Computed values

1. NbNa$_{4}$S$_{2}$F$_{3}$ in R3m: HSE06+D3 E$_{form}$ -2.33 eV/atom
2. Mn$_{4}$Mg$_{2}$As$_{3}$ in P4/nmm: r²SCAN E$_{form}$ -0.45 eV/atom
3. Mn$_{3}$Ni$_{2}$Na$_{4}$O$_{10}$ in C2: GGA-PBE E$_{form}$ -1.54 eV/atom
4. YMg2Ni9 in R-3m: r²SCAN E$_{form}$ -0.23 eV/atom
5. V2Os in I4/mmm: GGA-PBE E$_{form}$ -0.35 eV/atom
6. silver chromium diselenide (AgCrSe$_{2}$) in P6$_{3}$mc: r²SCAN E$_{form}$ -0.56 eV/atom
7. RhCaBaH$_{5}$ in P4/nmm: r²SCAN E$_{form}$ -0.64 eV/atom
8. CaRuRhZn3 in P6/mmm: r²SCAN E$_{form}$ -0.31 eV/atom